With r2SCAN, we obtain for Mg2ScAg [P4mm] an electronic DOS in a window of about ±0.2 eV centered on the Fermi energy of 0.503 states/eV per atom, a mean Fermi speed of 5.305 10⁵ m/s, a polarization-averaged intraband plasma energy of 4.610 eV, a basal-plane Drude plasma energy ħω_p of 4.614 eV, a ħω_p,c of 4.604 eV and a directionally averaged resistivity–mean free path product of 14.27 10⁻¹⁶ Ω m². Calculations on LuAg2 [I4/mmm] with optPBE-vdW yield an electronic DOS in a window of about ±0.2 eV centered on the Fermi energy of 0.355 states/eV per atom, a mean Fermi speed of 6.565 10⁵ m/s, a polarization-averaged intraband plasma energy of 4.960 eV, a basal-plane Drude plasma energy ħω_p of 5.094 eV, a ħω_p,c of 4.682 eV and a directionally averaged resistivity–mean free path product of 15.68 10⁻¹⁶ Ω m². Calculations on Hf4IrAu [P4/mmm] (+2% uniaxial strain along [001]) with r2SCAN-L yield an electronic DOS in a window of about ±0.2 eV centered on the Fermi energy of 0.508 states/eV per atom, a strain energy of 2.493 meV atom⁻¹ and a longitudinal stress in uniaxial tension (+) or compression (−) of 1.946 GPa. With rev-vdW-DF2, we obtain for Y3AsS2 [P-3m1] an electronic DOS in a window of about ±0.2 eV centered on the Fermi energy of 0.367 states/eV per atom. Calculations on GdYIr3Ga [R3m] with PBEsol yield an electronic DOS in a window of about ±0.2 eV centered on the Fermi energy of 0.567 states/eV per atom, a spin polarization near the Fermi level of 0.40 %, a polycrystalline shear modulus in the Voigt-Reuss-Hill approximation of 67.18 GPa, an E_VRH of 179.0 GPa, a single-crystal elastic constant C11 of 304.6 GPa and a single-crystal elastic constant C12 of 108.2 GPa. Calculations on MgCu2In [P4/mmm] with rev-vdW-DF2 yield an electronic DOS in a window of about ±0.2 eV centered on the Fermi energy of 0.291 states/eV per atom and a mean Fermi speed of 10.28 10⁵ m/s. Calculations on BePbPAs [I2_12_12_1] with PBEsol yield an electronic DOS in a window of about ±0.2 eV centered on the Fermi energy of 0.049 states/eV per atom, a polycrystalline shear modulus in the Voigt-Reuss-Hill approximation of 38.25 GPa, an E_VRH of 95.93 GPa, a Voigt-Reuss-Hill Poisson ratio ν_VRH of 0.254, an isotropic aggregate VP of 4.335 km s⁻¹ and a shear sound speed (polycrystalline) of 2.490 km s⁻¹. With r2SCAN, we obtain for TaFePtPd [I-4m2] (+2% biaxial strain in the (001) plane, other dimensions held) an electronic DOS in a window of about ±0.2 eV centered on the Fermi energy of 0.767 states/eV per atom, a mean Fermi speed of 2.790 10⁵ m/s, a spin polarization near the Fermi level of -50.94 %, a largest on-site spin moment of 2.718 μB, a strain energy of 17.62 meV atom⁻¹ and a direction-averaged in-plane stress σip (positive for tension) of 8.833 GPa. With r2SCAN-L, we obtain for CaAg2In [Fm-3m] an electronic DOS in a window of about ±0.2 eV centered on the Fermi energy of 0.439 states/eV per atom and a mean Fermi speed of 8.009 10⁵ m/s. With SCAN, we obtain for ZrGaAl2 [I4/mmm] an electronic DOS in a window of about ±0.2 eV centered on the Fermi energy of 0.299 states/eV per atom and a mean Fermi speed of 7.000 10⁵ m/s. Calculations on BeAu2 [I4/mmm] with r2SCAN yield an electronic DOS in a window of about ±0.2 eV centered on the Fermi energy of 0.239 states/eV per atom, a mean Fermi speed of 11.70 10⁵ m/s, a polarization-averaged intraband plasma energy of 8.636 eV, a basal-plane Drude plasma energy ħω_p of 8.550 eV, a ħω_p,c of 8.806 eV and a directionally averaged resistivity–mean free path product of 8.740 10⁻¹⁶ Ω m². With r2SCAN, we obtain for C15 Laves phase TaV2 (ε_biax = -1.6% in the (111) plane) an electronic DOS in a window of about ±0.2 eV centered on the Fermi energy of 1.372 states/eV per atom, a strain energy of 3.380 meV atom⁻¹ and a direction-averaged in-plane stress σip (positive for tension) of -3.359 GPa. With LDA, we obtain for TaTi2SiC4 [P3m1] (-2.4% strain applied along the [0001] axis) an electronic DOS in a window of about ±0.2 eV centered on the Fermi energy of 0.282 states/eV per atom, a strain energy of 3.887 meV atom⁻¹ and a longitudinal stress in uniaxial tension (+) or compression (−) of -4.077 GPa. Calculations on TaMoW2 [P2/m] with r2SCAN+SOC yield an electronic DOS in a window of about ±0.2 eV centered on the Fermi energy of 0.355 states/eV per atom and a mean Fermi speed of 7.208 10⁵ m/s. With HSEsol, we obtain for CoCuAg8 [Cmmm] (in the unit cell of CoCuPt8) (remark: doubtful) an electronic DOS in a window of about ±0.2 eV centered on the Fermi energy of 0.204 states/eV per atom. With PBEsol, we obtain for CdRhNiIn [F-43m] an electronic DOS in a window of about ±0.2 eV centered on the Fermi energy of 0.607 states/eV per atom and a mean Fermi speed of 4.581 10⁵ m/s. Calculations on Ir2Rh2Cu [Cm] (under 20 GPa) with r2SCAN+SOC yield an electronic DOS in a window of about ±0.2 eV centered on the Fermi energy of 0.883 states/eV per atom. With rVV10, we obtain for GeSbTe3 [P2_1/m] (under 0.5 GPa) (remark: doubtful) an electronic DOS in a window of about ±0.2 eV centered on the Fermi energy of 0.640 states/eV per atom. Calculations on fluorite-type CoSi2 (under +6.75% shear between [110] and [001]) with LDA yield an electronic DOS in a window of about ±0.2 eV centered on the Fermi energy of 0.346 states/eV per atom, a mean Fermi speed of 7.231 10⁵ m/s, a strain energy of 17.48 meV atom⁻¹ and a σ_shear of 6.540 GPa. Calculations on Nb4N2SnS [P-6m2] (in the unit cell of Nb4B2SnS) with LDA yield an electronic DOS in a window of about ±0.2 eV centered on the Fermi energy of 0.810 states/eV per atom. Calculations on Ni3Co2Cu [P-3m1] (in the unit cell of Ti3Co2Cu) with PBEsol yield an electronic DOS in a window of about ±0.2 eV centered on the Fermi energy of 1.828 states/eV per atom, a spin polarization near the Fermi level of -80.48 % and a largest on-site spin moment of 1.954 μB. With LDA, we obtain for V3AuCu [I4mm] an electronic DOS in a window of about ±0.2 eV centered on the Fermi energy of 0.815 states/eV per atom. Calculations on MgTi2Mo [P4/mmm] with vdW-DF3-opt2 yield an electronic DOS in a window of about ±0.2 eV centered on the Fermi energy of 1.069 states/eV per atom and a mean Fermi speed of 2.580 10⁵ m/s. Calculations on TaAu [P4/nmm] (in the unit cell of TaPt) with SCAN yield an electronic DOS in a window of about ±0.2 eV centered on the Fermi energy of 0.896 states/eV per atom and a mean Fermi speed of 3.107 10⁵ m/s.